Simulation summary

With r²SCAN, we obtain for Sr2Ag2Sn3 (Cmcm) a calculated electronic band gap E$_{g}$ with SOC included of 0.00 eV.
With HSE, we obtain for Cs2TcBr5F (I4mm) a calculated direct gap E$_{g}$^dir of 2.96 eV.
Calculations on HfTiPd (P4/mmm) with r²SCAN yield a plasma frequency of 4.06 eV, a root-mean-square Fermi velocity of 4.14 ×10⁵ m/s, a ρ$_{0λ}$ product of 13.5 ×10⁻¹⁶ Ω m², a minimum unscreened plasma frequency of 3.38 eV, a largest intraband plasma frequency of 4.36 eV and a resistivity × MFP along the best axis of 11.9 ×10⁻¹⁶ Ω m².
With r²SCAN, we obtain for ordered PdIn$_{0.5}$Al$_{0.5}$ (P2$_{1}$) an imaginary part of the interband dielectric function at 3 eV of 11 and an imaginary part of the interband dielectric function at 5 eV of 5.9.
With r²SCAN+rVV10, we obtain for C$_{11}$H$_{8}$IN$_{3}$O (P-1) a Pugh's ratio B/G of 2.76, a longitudinal wave velocity of 3.12 km s⁻¹, a transverse sound velocity of 1.54 km s⁻¹, a v$_{m}$ of 1.73 km s⁻¹, a Debye temperature (Θ$_{D}$) of 234 K and a minimum lattice contribution to the thermal conductivity of 0.71 W/m·K.
With r²SCAN, we obtain for Zr$_{3}$PdPt$_{2}$Zn$_{2}$Al (Amm2) a calculated electronic band gap E$_{g}$ with SOC included of 0.00 eV.
Calculations on Cu$_{2}$CdSiTeSe$_{3}$ (Cm) with r²SCAN yield an average QTAIM charge of Cu of 0.37 e, an average QTAIM charge of Cd of 0.76 e, an average QTAIM charge of Si of 1.74 e, an average QTAIM charge of Te of -0.47 e and an average QTAIM charge of Se of -0.92 e.
With r²SCAN+rVV10, we obtain for Th$_{7}$Te$_{12}$ (P-6) an average Bader volume per Th atom of 24.5 Å^3 and an average Bader volume per Te atom of 35.0 Å^3.